[r2SCAN+SOC] B2CPt2Th (space group #139), (100) slab, t_film = 5.7 Å: average DOS within approximately ±0.2 eV of the Fermi level = 0.506 states/eV per atom
[r2SCAN+rVV10] BaO8SrW2 (space group #119), (100) slab, t_film = 3.9 Å: theoretical min. direct gap = 5.360 eV
[WC] HfNb2Se6, freestanding sheet: average DOS within approximately ±0.4 eV of the Fermi level = 0.520 states/eV per atom
[LDA] Ge7S2Se3Te2 (space group #8), Bi_Te (site 2 of 2), sublattice concentration 1/6: theoretical gap between the highest occupied and lowest unoccupied levels = 0.000 eV
[PBEsol] BaCuScTe3 (space group #63), La_Ba, sublattice concentration 1/6: substitution energy = 0.57 eV
[r2SCAN] Au4Hf3In2Zr (space group #38): volume = 20.0 Å³/atom
[PBEsol] Mn3Sn2S2 (space group R-3m), neutral Sn vacancy (6-fold site), 28-atom cell: average outward breathing displacement of the defect's nearest neighbours = 0.092 Å, max. displacement of host atoms = 0.107 Å
[PBEsol] Cd2MgSTe2 (space group #8), (010) slab, t_film = 8.8 Å: E_vac − E_CBM = 3.82 eV